Simulation summary

HSE06 with r2SCAN's spin-orbit shift predicts that a bilayer with W0.5Mo0.5S2 on top of GeI2 has a theoretical band gap E_g of the bottom layer of 2.665 eV and a theoretical band gap E_g of the top layer of 2.051 eV. r2SCAN+rVV10 gives Y2C (0001) with a Mo2C (101) overlayer a work of separation of 3.09 J/m², a shortest interatomic distance across the interface of 2.49 Å and a ΔΦ (film relative to the substrate) of 0.26 eV. r2SCAN+rVV10 predicts that Pnma Ir2Si(010) on P21/c TaON(100) (remark: this method failed a lab check: work of separation) has a work of separation of 1.53 J/m². HSE06+SOC gives Al0.25Ga0.75N/In0.0625Al0.9375N on AlN(0001) (remark: this method failed a lab check: barrier for holes) a valence band lineup (first layer measured from the second layer) of 0.460 eV. r2SCAN with hybrid band edges predicts that GaN covered by Si0.6Al0.4O1.8 (remark: a learned potential made the glass) has a hole tunneling barrier of 1.537 eV. r2SCAN+rVV10 predicts that Ag (001) deposited on fluorite-type CdF2 (111) has an equilibrium interfacial distance d_0 of 2.24 Å. r2SCAN+rVV10 with HSE06 band edges gives Pbam Ru5Si3(100) on P-6c2 BaTiSi3O9(11-20) (remark: this method failed a lab check: a barrier's change between two metals on one substrate) an electron barrier height of 1.14 eV and a hole barrier height of 3.93 eV. r2SCAN+rVV10 predicts that CaWO4 (101) with a FeAs2 (001) overlayer has a work of separation of 0.78 J/m², a shortest interatomic distance across the interface of 1.98 Å and an interface dipole potential step ΔV of 1.29 eV.